Computed values

At the DFT-r2SCAN level, rhombohedral Ta4Nb3 [R-3m] shows a reflectance dip wavelength of 580 nm and a R_min at the reflectivity dip of 42 %.
At the r2SCAN+U level, orthorhombic CuPdO2 [Pmmm] shows a reflectance dip wavelength of 390 nm and a R_min at the reflectivity dip of 17 %.
According to DFT-r2SCAN, trigonal BaCaMg2In2 [P-3m1] has a reflectance dip wavelength of 540 nm and a R_min at the reflectivity dip of 47 %.
At the r2SCAN+rVV10 level, orthorhombic SrZn2Bi2 [Fmmm] shows a reflectance dip wavelength of 660 nm and a R_min at the reflectivity dip of 50 %.
According to DFT-r2SCAN, tetragonal SrRhPtSi2 [I-4m2] has a reflectance dip wavelength of 420 nm and a R_min at the reflectivity dip of 38 %.
According to DFT-r2SCAN, tetragonal Sr2Zn5Al3 [P-4m2] has a reflectance dip wavelength of 520 nm and a R_min at the reflectivity dip of 57 %.
At the DFT-r2SCAN level, orthorhombic LaYIr2Ge4 [Immm] shows a reflectance dip wavelength of 570 nm and a R_min at the reflectivity dip of 41 %.
According to DFT-r2SCAN, tetragonal Cr2MnCo [P4mm] has a reflectance dip wavelength of 540 nm and a R_min at the reflectivity dip of 53 %.